## ⅔ Br + ⅓ H on Si(111) at −1.7% strain
GGA-PBEsol results
grafting energy: -0.464 eV per site